DFT results

We ran r2SCAN on FrK(ClO₄)₂ (space group R3̄m, #166) and found that its m_e* (DOS) is 0.53 m₀, its N_C (300 K) is 9.6e+18 cm^-3, its splitting between the lowest and second-lowest conduction bands is 1.31 eV, its effective mass of holes is 24 m₀, its m*_DOS,h is 27 m₀ and its effective valence band density of states (300 K) is 3.6e+21 cm^-3. We ran r2SCAN on K₂Bi₂O₅ (space group P1, #1) and found that its m_e* (DOS) is 2.1 m₀, its N_C (300 K) is 7.5e+19 cm^-3, its splitting between the lowest and second-lowest conduction bands is 1.94 eV, its effective mass of holes is 8.8 m₀, its m*_DOS,h is 11 m₀ and its effective valence band density of states (300 K) is 9.5e+20 cm^-3. When Sr₂NbVO₆ (space group I4/m, #87) is calculated with r²SCAN+U, the m_e* (DOS) is 1.6 m₀, the N_C (300 K) is 5.3e+19 cm^-3, the gap to the next-higher conduction band in the same spin channel is 0.64 eV, the effective mass of holes is 6.0 m₀, the m*_DOS,h is 11 m₀ and the effective valence band density of states (300 K) is 8.9e+20 cm^-3. When C₂₆H₂₄N₆O₈ (space group P1̄, #2) is calculated with r²SCAN+rVV10, the m_e* (DOS) is 4.7 m₀, the N_C (300 K) is 2.5e+20 cm^-3, the splitting between the lowest and second-lowest conduction bands is 0.37 eV, the m*_DOS,h is 15 m₀, the effective valence band density of states (300 K) is 1.4e+21 cm^-3 and the splitting of the top two valence bands is 0.09 eV. When C₆H₈Cl₂O₄Pb₂ (space group P2₁/c, #14) is calculated with r²SCAN+rVV10, the m_e* (DOS) is 1.9 m₀, the N_C (300 K) is 6.4e+19 cm^-3, the splitting between the lowest and second-lowest conduction bands is 0.00 eV, the effective mass of holes is 1.6 m₀, the m*_DOS,h is 3.4 m₀ and the effective valence band density of states (300 K) is 1.6e+20 cm^-3. We ran r²SCAN+rVV10 on Rb₂YPuS₄ (space group P2/m, #10) and found that its m_e* (DOS) is 7.6 m₀, its N_C (300 K) is 5.2e+20 cm^-3, its gap to the next-higher conduction band in the same spin channel is 0.17 eV, its energy offset to the CBM of the other spin channel is 0.64 eV, its effective mass of holes is 1.3 m₀ and its m*_DOS,h is 1.2 m₀. When ThRhBi (space group F4̄3m, #216) is calculated with r²SCAN+rVV10, the m_e* (DOS) is 0.67 m₀, the N_C (300 K) is 1.4e+19 cm^-3, the splitting between the lowest and second-lowest conduction bands is 0.45 eV, the effective mass of holes is 0.34 m₀, the m*_DOS,h is 1.0 m₀ and the effective valence band density of states (300 K) is 2.6e+19 cm^-3. When RbNa₂MnBr₆ (space group P1, #1) is calculated with r²SCAN+U+rVV10, the m_e* (DOS) is 0.83 m₀, the N_C (300 K) is 1.9e+19 cm^-3, the energy offset to the CBM of the other spin channel is 3.02 eV, the effective mass of holes is 6.3 m₀, the m*_DOS,h is 4.1 m₀ and the effective valence band density of states (300 K) is 2.1e+20 cm^-3. When NaHgAuSe2 (space group Pccm) is calculated with r²SCAN+rVV10, the m_e* (DOS) is 0.39 m₀, the N_C (300 K) is 6.1e+18 cm^-3, the splitting between the lowest and second-lowest conduction bands is 0.23 eV, the effective mass of holes is 0.78 m₀, the m*_DOS,h is 1.8 m₀ and the effective valence band density of states (300 K) is 6.1e+19 cm^-3. We ran r2SCAN on Sr2GeO4 (space group P21/c) and found that its m_e* (DOS) is 0.41 m₀, its N_C (300 K) is 6.6e+18 cm^-3, its splitting between the lowest and second-lowest conduction bands is 1.39 eV, its effective mass of holes is 12 m₀, its m*_DOS,h is 17 m₀ and its effective valence band density of states (300 K) is 1.7e+21 cm^-3. When GaCrTaO₆ (space group P4₂nm, #102) is calculated with r²SCAN+U, the m_e* (DOS) is 4.8 m₀, the N_C (300 K) is 2.7e+20 cm^-3, the gap to the next-higher conduction band in the same spin channel is 0.00 eV, the energy offset to the CBM of the other spin channel is 1.76 eV, the effective mass of holes is 2.6 m₀ and the m*_DOS,h is 2.2 m₀. We ran r²SCAN+rVV10 on C₁₂H₁₃CuN₃O₈ (space group P1̄, #2) and found that its m_e* (DOS) is 15 m₀, its N_C (300 K) is 1.4e+21 cm^-3, its gap to the next-higher conduction band in the same spin channel is 0.47 eV, its m*_DOS,h is 15 m₀, its effective valence band density of states (300 K) is 1.4e+21 cm^-3 and its energy separation to the next valence band of the same spin is 0.22 eV. We ran r2SCAN on SrY₂Si₂S₈ (space group Cc, #9) and found that its m_e* (DOS) is 8.1 m₀, its N_C (300 K) is 5.8e+20 cm^-3, its splitting between the lowest and second-lowest conduction bands is 0.00 eV, its effective mass of holes is 6.4 m₀, its m*_DOS,h is 8.6 m₀ and its effective valence band density of states (300 K) is 6.4e+20 cm^-3. We ran r2SCAN on BaNpF₆ (space group Fm3̄m, #225) and found that its m_e* (DOS) is 27 m₀, its N_C (300 K) is 3.5e+21 cm^-3, its gap to the next-higher conduction band in the same spin channel is 0.21 eV, its energy offset to the CBM of the other spin channel is 0.23 eV, its m*_DOS,h is 47 m₀ and its effective valence band density of states (300 K) is 8.1e+21 cm^-3. When ordered Cs₀.₅Li₀.₅CuCl₂ (space group I222, #23) is calculated with r²SCAN+rVV10, the m_e* (DOS) is 0.63 m₀, the N_C (300 K) is 1.3e+19 cm^-3, the splitting between the lowest and second-lowest conduction bands is 0.92 eV, the effective mass of holes is 1.9 m₀, the m*_DOS,h is 1.8 m₀ and the effective valence band density of states (300 K) is 5.9e+19 cm^-3. We ran r²SCAN+U on CuUF6 (space group P-1) and found that its m_e* (DOS) is 3.4 m₀, its N_C (300 K) is 1.6e+20 cm^-3, its gap to the next-higher conduction band in the same spin channel is 1.57 eV, its energy offset to the CBM of the other spin channel is 2.26 eV, its effective mass of holes is 4.6 m₀ and its m*_DOS,h is 6.7 m₀.